DFT results

PET-OMat-S (machine-learned potential) predicts that GaNbCS [R3m, #160] has an elastic stiffness constant C$_{44}$ of 29.87 GPa, a Poisson's ratio ν$_H$ in the Hill approximation of 0.249, a longitudinal sound speed in the polycrystalline material of 5.390 km/s, a transverse wave speed c$_T$ in a polycrystalline solid of 3.115 km/s and a θ$_D$ from elastic constants of 425.7 K.